Calculated properties

| Compound | Symmetry | Theory | Remark | Result |
|---|---|---|---|---|
| CaZnAgIn | No. 216 | optB86b-vdW | - | density of states within about 0.2 eV of the Fermi energy 0.341 states/eV per atom; Fermi velocity averaged over the Fermi surface 8.773 10⁵ m/s |
| ZnSiO3 | No. 12 | DFT-r2SCAN | doubtful | directionally averaged hole effective mass (harmonic mean) 1.255 m_e |
| NbSe2I2 | No. 12 | HSE06+D3 | - | lowest zone-center optical phonon frequency (negative if imaginary) 48.61 cm^-1 |
| La3Zn2Si | Cmmm | DFT-PBEsol | without LO-TO splitting | highest-frequency Γ mode without LO–TO splitting 250 cm^-1 |